TiNbSe (space group P4/nmm), sheet, 1 layer; r2SCAN+D3(BJ); mean distance to the nearest neighbour: 2.654 Å; height between the outermost atoms: 7.063 Å; lattice constant a: 3.342 Å
Co8Pt3 (space group C2/m), (100) surface, 7.8 Å film; DFT (r2SCAN); mean distance to the nearest neighbour: 2.450 Å; distance between the film's outermost nuclei: 7.206 Å; shortest distance between two atoms: 2.347 Å
hexagonal LaInAl (space group P-6m2, #187), (11-20) facet, 4.8 Å film; DFT (PBEsol); mean distance to the nearest neighbour: 2.947 Å; distance between the film's outermost nuclei: 2.846 Å; shortest distance between two atoms: 2.806 Å
tetragonal MnRh<sub>5</sub>Cu<sub>2</sub> (space group I4/mmm, #139), (100) facet, 5.6 Å film; DFT (PBEsol); mean distance to the nearest neighbour: 2.562 Å; distance between the film's outermost nuclei: 3.738 Å; shortest distance between two atoms: 2.550 Å
tetragonal Mn<sub>3</sub>B<sub>2</sub> (space group P4/mbm, #127), (101) facet, 5.1 Å film; DFT (PBEsol); mean distance to the nearest neighbour: 1.955 Å; distance between the film's outermost nuclei: 4.561 Å; shortest distance between two atoms: 1.784 Å
orthorhombic CaBi<sub>2</sub>O<sub>4</sub> (space group Fdd2, #43), (010) facet, 8.9 Å film; DFT (PBEsol); mean distance to the nearest neighbour: 2.162 Å; distance between the film's outermost nuclei: 7.173 Å; shortest distance between two atoms: 2.108 Å
tetragonal Ba<sub>2</sub>CuO<sub>4</sub> (space group I4/mmm, #139), (001) facet, 6.4 Å film; DFT (r2SCAN); mean distance to the nearest neighbour: 2.156 Å; distance between the film's outermost nuclei: 3.776 Å; shortest distance between two atoms: 1.888 Å
tetragonal Ca<sub>2</sub>FeO<sub>3</sub>Br (space group P4/nmm, #129), two-dimensional (2D) nanosheet, 1 layer; r2SCAN+D3(BJ) (remark: not the ground state); mean distance to the nearest neighbour: 2.188 Å; height between the outermost atoms: 12.02 Å; lattice constant a: 3.820 Å
hexagonal SrAuBi (space group P6<sub>3</sub>mc, #186), (11-20) facet, 12.1 Å film; DFT (PBEsol); mean distance to the nearest neighbour: 2.948 Å; distance between the film's outermost nuclei: 10.18 Å; shortest distance between two atoms: 2.836 Å
monoclinic CuSnSbSe<sub>3</sub> (space group P2<sub>1</sub>/m, #11), (010) facet, 4.0 Å film; DFT (PBEsol); mean distance to the nearest neighbour: 2.490 Å; distance between the film's outermost nuclei: 2.398 Å; shortest distance between two atoms: 2.327 Å
Ti<sub>3</sub>W<sub>2</sub>Zn, thin film exposing the (110) face, about 9 Å thick, with Zr for the outermost Ti; DFT (PBEsol); mean distance to the nearest neighbour: 2.663 Å; height between the outermost atoms: 7.231 Å; distance from a replaced site to the nearest atom of the rest of the film: 2.719 Å
monoclinic Sr<sub>2</sub>CdTeO<sub>6</sub> (space group C2/m, #12), (010) facet, 8.6 Å film; hybrid DFT (HSE06); mean distance to the nearest neighbour: 2.060 Å; distance between the film's outermost nuclei: 8.162 Å; shortest distance between two atoms: 1.848 Å
trigonal Mg<sub>6</sub>Rh<sub>2</sub>Pd (space group P-3m1, #164), (10-10) facet, 7.8 Å film; DFT (r2SCAN); mean distance to the nearest neighbour: 2.602 Å; distance between the film's outermost nuclei: 7.207 Å; shortest distance between two atoms: 2.502 Å
monoclinic arsenic selenide (As<sub>2</sub>Se<sub>3</sub>) (space group C2/m, #12), two-dimensional (2D) nanosheet, 2 layers; r2SCAN+D3(BJ); mean distance to the nearest neighbour: 2.478 Å; height between the outermost atoms: 12.73 Å; mean spacing of the layers: 6.816 Å
hexagonal CaBi (space group P6<sub>3</sub>/mmc, #194), (10-10) facet, 4.2 Å film; DFT (r2SCAN); mean distance to the nearest neighbour: 3.153 Å; distance between the film's outermost nuclei: 2.132 Å; shortest distance between two atoms: 3.153 Å
Ca2LaTaO6 (space group C2/m), (010) surface, 8.8 Å film; hybrid DFT (HSE06); mean distance to the nearest neighbour: 2.076 Å
CrAl4 (space group I4/m), (110) surface, 9.1 Å film; DFT (PBEsol); mean distance to the nearest neighbour: 2.612 Å; distance between the film's outermost nuclei: 7.945 Å; shortest distance between two atoms: 2.593 Å
lanthanum cobalt oxyphosphide (LaCoPO), thin film exposing the (100) face, about 10 Å thick, with Lu for the outermost La; DFT (PBEsol); mean distance to the nearest neighbour: 2.161 Å; height between the outermost atoms: 7.974 Å; distance from a replaced site to the nearest atom of the rest of the film: 2.118 Å
NaCd4As3 (space group R-3m), (11-20) surface, 6.7 Å film; DFT (r2SCAN); mean distance to the nearest neighbour: 2.711 Å; distance between the film's outermost nuclei: 5.000 Å; shortest distance between two atoms: 2.589 Å
orthorhombic RbLiO (space group Pnma, #62), (110) facet, 9.2 Å film; DFT (PBEsol); mean distance to the nearest neighbour: 2.100 Å; distance between the film's outermost nuclei: 10.42 Å; shortest distance between two atoms: 1.755 Å
monoclinic Sr<sub>2</sub>HfPbO<sub>6</sub> (space group P2<sub>1</sub>/c, #14), (010) facet, 8.8 Å film; hybrid DFT (HSE06); mean distance to the nearest neighbour: 2.115 Å; distance between the film's outermost nuclei: 7.907 Å; shortest distance between two atoms: 1.922 Å
rhombohedral Pt<sub>2</sub>NiAg (space group R-3m, #166), (11-20) facet, 6.8 Å film; DFT (r2SCAN); mean distance to the nearest neighbour: 2.590 Å; distance between the film's outermost nuclei: 5.810 Å; shortest distance between two atoms: 2.488 Å
NiFe, thin film exposing the (110) face, about 9 Å thick ({100} on the underlying cubic axes), with Ru for the outermost Fe; DFT (PBEsol); mean distance to the nearest neighbour: 2.450 Å; height between the outermost atoms: 7.117 Å; distance from a replaced site to the nearest atom of the rest of the film: 2.494 Å
trigonal La<sub>2</sub>PdAl<sub>6</sub> (space group P-3m1, #164), (10-10) facet, 21.0 Å film; DFT (r2SCAN); mean distance to the nearest neighbour: 2.712 Å; distance between the film's outermost nuclei: 19.35 Å; shortest distance between two atoms: 2.523 Å
Sc3Pt3CuGe2 (space group P-62m), (10-10) surface, 5.7 Å film; DFT (r2SCAN); mean distance to the nearest neighbour: 2.534 Å; distance between the film's outermost nuclei: 4.260 Å; shortest distance between two atoms: 2.483 Å
Sc4InC2S (space group P-6m2), (11-20) surface, 6.7 Å film; DFT (r2SCAN); mean distance to the nearest neighbour: 2.305 Å; distance between the film's outermost nuclei: 5.728 Å; shortest distance between two atoms: 2.115 Å
hexagonal HfRhAs (space group P-62m, #189), (10-10) facet, 11.4 Å film; DFT (r2SCAN); mean distance to the nearest neighbour: 2.586 Å; distance between the film's outermost nuclei: 10.05 Å; shortest distance between two atoms: 2.471 Å
TiIn, thin film exposing the (001) face, about 10 Å thick ({10-10} on the underlying hexagonal axes), with Au for the outermost In; DFT (PBEsol); mean distance to the nearest neighbour: 2.778 Å; height between the outermost atoms: 7.837 Å; distance from a replaced site to the nearest atom of the rest of the film: 2.657 Å
Ba<sub>2</sub>Cu<sub>2</sub>O<sub>3</sub>, thin film exposing the (100) face, about 13 Å thick (on the ordered crystal's own axes), with Pb for the outermost Ba; DFT (PBEsol); mean distance to the nearest neighbour: 1.964 Å; height between the outermost atoms: 10.09 Å; distance from a replaced site to the nearest atom of the rest of the film: 2.359 Å
tetragonal SrIrPdGa<sub>2</sub> (space group P4/nmm, #129), (100) facet, 4.3 Å film; DFT (r2SCAN); mean distance to the nearest neighbour: 2.582 Å; distance between the film's outermost nuclei: 2.764 Å; shortest distance between two atoms: 2.393 Å
SrSeO4 (space group I41/a), (001) surface, 9.1 Å film; hybrid DFT (HSE06); mean distance to the nearest neighbour: 1.798 Å; distance between the film's outermost nuclei: 7.943 Å; shortest distance between two atoms: 1.635 Å
rhombohedral Ca<sub>4</sub>Au<sub>2</sub>Ge (space group R-3m, #166), (10-11) facet, 12.9 Å film; DFT (r2SCAN); mean distance to the nearest neighbour: 2.999 Å; distance between the film's outermost nuclei: 11.73 Å; shortest distance between two atoms: 2.887 Å